r²SCAN run on Si4O5N2 on Si(001), Si dangling bond (backed by three Si, a model of the Pb1 centre) near the interface, 1.0 Å into the Si from interface 2, total charge 0, reaction: Si-H + HF → Si-F + H2 (remark: one path at one site in one model; not checked against measurements) finished: ΔE_IS relative to a lone neutral passivated DB and HF gas = 0.27 eV, energy of the transition state with respect to a lone neutral passivated site and a free HF molecule = 1.60 eV, product-state energy referenced to the isolated neutral passivated defect and gaseous HF = -0.23 eV, ΔE_rxn (separated reactants → separated products) = -0.80 eV
RPBE run on •Al≡N3 center near the Si₃N₄ interface with polar Al₀.₂₅Ga₀.₇₅N surfaces, 0.7 Å into the Al0.25Ga0.75N from interface 1, the metal face, (0001), of Al0.25Ga0.75N against Si3N4, total charge 0, reaction: among the atoms of Al-H + HF, a step that breaks Al-H and N-H and forms H-H (remark: one path at one site in one model; not checked against measurements) finished: ΔE_IS relative to a lone neutral passivated DB and HF gas = -0.20 eV, product-state energy referenced to the isolated neutral passivated defect and gaseous HF = -0.38 eV, ΔE_rxn (separated reactants → separated products) = -1.55 eV